DFT results

At the DFT-PBEsol level, InAl2B2As5 (P1) (P1 order with 63% unlike pairs) shows a volume per atom of 20 Å³/atom.

At the rMS-RPBEl level, the calcium zinc oxide Ca2ZnO3 (P-3m1) shows a computed smallest direct gap of 3.251 eV.

At the LAK level, B2 scandium antimonide (remark: doubtful) shows an average electron speed at the Fermi level of 3.218 10⁵ m/s.

At the HSE12 level, C10H18Br2N4S2Sn (P-1) shows a computed smallest direct gap of 4.913 eV.

At the r2SCAN+D4 level, GaAlAs2 (C2/m) (on the lattice of GaAlP2) shows a computed smallest direct gap of 0.631 eV.

At the DFT-r2SCAN level, Ni3Ti3Si2Ge (P-6) (fixed Ti3Pd3Si2Ge cell) shows a computed E_gap of 0.0 eV.

According to GFN1-xTB (tight binding), B5AlN4P2 (R3) has a volume per atom of 9 Å³/atom.

At the LAK level, K2TlInSb2 (Cm) shows a volume per atom of 40 Å³/atom.

According to PET-OMat-S (machine-learned potential), Pb2AlNbO6 (Fm-3m) has a lowest zone-center optical phonon frequency (negative if imaginary) of -35.45 cm⁻¹.

According to DFT-PBEsol, TaBa2GeO6 (P4/mmm) (fixed Ba2TaSnO6 cell) has a c33 of 143.0 GPa, a c44 of 76.19 GPa, an isotropic Poisson ratio (VRH) of 0.212, a longitudinal sound velocity v_l (polycrystalline) of 5.304 km/s, a S-wave velocity of the polycrystalline material of 3.207 km/s and a θ_D from the mean sound velocity of 434.1 K.

According to DFT-r2SCAN, Ni6PtGe4 (P3m1) has a unit-cell parameter a of 3.931 angstrom, a c-axis length of 10.78 angstrom, a theoretical density of 9.649 g/cc, a mean NN distance of 2.370 angstrom, a min. Ni–1NN distance of 2.269 angstrom and a largest Ni–ligand distance in the first coordination shell of 3.200 angstrom.

According to DFT-r2SCAN, the bismuth vanadium chloride BiVCl6 (R-3) (+2% strain applied along the [0001] axis) has a net magnetic moment μ of 0.2 μ_B/atom.